orthorhombic Si3C(001) (#63), thickness t = 6.6 Å by HSE06 hybrid DFT (remark: doubtful: it includes the strain energy of another functional's geometry) → surface energy σ 1.82 J/m2
orthorhombic Al2NP(110) (#26), thickness t = 12.0 Å by r2SCAN+D3(BJ)-ATM → surface energy σ 1.09 J/m2
cubic NbNiCuAl(110) (#216), thickness t = 4.2 Å by DFT (PBEsol) → surface energy σ 2.04 J/m2
tetragonal BaAu2(110) (#141), thickness t = 4.7 Å by PET-OMat-S (machine-learned potential) → surface energy σ 0.42 J/m2